DFT results

HSE predicts that a Pt interstitial defect in alpha-GaN (charge +3, spin 1/2, about C1 symmetry, nucleus: Ga with 4 N at 1.82 to 2.22 Å, 1 Pt at 2.40 Å and 2 Ga at 2.63 to 2.73 Å, 2.4 Å from the atom with the most spin) (remark: this charge is never the stable one; the isotropic part lacks core polarization) has a ⁶⁹Ga principal hyperfine coupling constant (smallest in magnitude) of -64.1 MHz, an intermediate-magnitude principal value of the ⁶⁹Ga hyperfine tensor of -73.3 MHz and a largest-magnitude principal value of the ⁶⁹Ga hyperfine tensor of -79.5 MHz. HSE gives a Ca–Hf defect pair (Ca_Ga–Hf_Ga) in β-Ga2O3 (charge +1, spin 1/2, on the Ga site with 6 O at a mean 2.00 Å and the Ga site with 6 O at a mean 2.00 Å, about C1 symmetry, nucleus: Ga with 6 O at 1.93 to 2.07 Å, 2.07 Å from the atom with the most spin) (remark: the isotropic part lacks core polarization) a ⁶⁹Ga principal hyperfine coupling constant (smallest in magnitude) of -42.8 MHz, an intermediate-magnitude principal value of the ⁶⁹Ga hyperfine tensor of -43.8 MHz and a largest-magnitude principal value of the ⁶⁹Ga hyperfine tensor of -45.1 MHz.